First-principles data

r²SCAN+SOC run on ZrHf₂ScN₄ [P2/m, no. 10], neutral Vac_{Hf} (site 1 of 2), 32-atom cell, from the pure elements (remark: doubtful: it includes the strain energy of another functional's geometry) finished: E_form = 2.77 eV
MACE-MPA-0 (machine-learned potential) run on (100) Ga₄Cu₄Ca₃ surface [I4̄3m, no. 217], 11.2 Å film finished: surface energy γ = 0.95 J/m2
r2SCAN run on Sn₇LiRh₄ [C2/m, no. 12], close pair finished: DOS within ~0.4 eV of EF = 0.431 states/eV per atom
MACE-MPA-0 (machine-learned potential) run on (010) TaZrC₂ surface [C2/m, no. 12], 8.0 Å film finished: surface energy γ = 3.00 J/m2